At the HISS level, a (0 1 0)-oriented monoclinic CdZn3Se2Te2 surface in Cm (10.5 Å film) shows a calculated Eg of 2.7 eV.